Computed values

CoNiAg2Cu4 (P4/mmm) (1 + 1 superlattice) was studied in SevenNet-0 (machine-learned potential) (remark: not the ground state), where its volume equals 13.3 Å³/atom.